At the r2SCAN level, rhombohedral CsAtF₂ (No. 166) shows an electron mass (in the ab plane) of 1.1 m_e and an electron mass (along c) of 0.66 m_e. According to r2SCAN+rVV10, antimony-121 Mössbauer spectra of orthorhombic LiNpSbS₄ (No. 74) has an isomer shift against InSb (Sb) of -8.73 mm/s, a quadrupole coupling (Sb) of 1.64 mm/s, a field gradient Vzz (Sb) of -3.75 ×10²¹ V/m² and a field gradient's asymmetry (Sb) of 0.96. At the r2SCAN level, cubic KAmO₃ (No. 221) shows a net moment of 0.0 μB/atom. At the HSE06 level, orthorhombic RaBiO₂Br (No. 63) shows a calculated least direct gap of 4.12 eV, a calculated band gap with spin-orbit coupling of 3.82 eV and a calculated least direct gap with spin-orbit coupling of 3.86 eV. At the r2SCAN shifted to the HSE06 gap + SOC level, cubic Rb₃Bi (No. 225) shows a direct absorption at 589 nm of 27 per μm and an efficiency of an ideal solar cell 0.5 μm thick by direct absorption of 3.2 %. According to r2SCAN, monoclinic LaMn₂AsN₂ (No. 11) has a density of 6.23 g/cm³. At the r2SCAN level, tetragonal MnNiRhGe (No. 119) shows a magnetisation of 0.98 T and a spin polarisation at Fermi level of 1 %. At the r2SCAN level, tetragonal La₂Ir₃PdGe₄ (No. 115) shows a mean Bader charge (La) of 1.63 e, a mean Bader charge (Ir) of -1.19 e, a mean Bader charge (Pd) of -0.48 e and a mean Bader charge (Ge) of 0.20 e.